| crystal | case | method | lowest Wiberg bond order from Cu to the ligand's carboxyl O | highest Wiberg bond order from Cu to the ligand's carboxyl O | Wiberg bond order from Cu to the ligand's amine N | Wiberg bond order from Cu to water |
|---|---|---|---|---|---|---|
| [Cu(C6H6NO6)(H2O)]²⁻ dissolved in water | roughly tetrahedral, singlet, ligand bound by 1 amine N and 2 carboxyl O; ligand, in any protonation state: nitrilotriacetate | ωB97M-V/SMD//B3LYP-D4 with no outer waters | 0.10 | 0.16 | 0.06 | 0.14 |